First-principles data

When O2 adsorbed on Ru(0001), with a quarter layer of O in hcp hollows (2×2) (coverage 0.99 per nm², intact) is calculated with r²SCAN+rVV10 (remark: at best metastable, as a reacted form is lower in r2SCAN+rVV10), the net Bader charge of the adsorbate is -0.87 e, the adsorption-induced work function change is 0.35 eV and the unsigned net spin moment of the adsorbate by Hirshfeld population analysis is 0.00 μ_B.